Calculated properties

formula, symmetry, functional, E_f [eV atom⁻¹]
Pt3AgIn6, P-3m1, PBEsol, -0.4